Calculated properties

* beta-barium fluorozirconate, O dopant on a F site (O(F)), Wyckoff site 8m, x = 0, y = 0.07, z = 0.16: r²SCAN with HSE06 band edges (remark: further charges may be stable) emission width at 300 K (electron capture at charge 0) 0.92 eV
* trigonal SnB₂O₃F₂ (P31m, trigonal), S dopant on a F site (S(F)): r²SCAN+rVV10 with HSE06 band edges (remark: further charges may be stable) emission width at 300 K (electron capture at charge 0) 0.63 eV
* monoclinic ZnY₂O₄ (C2/m, monoclinic), Li dopant on a Zn site (Li(Zn)): r²SCAN with HSE06 band edges emission width at 300 K (electron capture at charge 0) 0.70 eV
* monoclinic Al₁₄Mg₃O₂₄ (Cm, monoclinic), O monovacancy (V(O)), crystallographic site 2a located at 0.27, 0, 0.63: r²SCAN with HSE06 band edges (remark: further charges may be stable) emission width at 300 K (electron capture at charge +2) 0.80 eV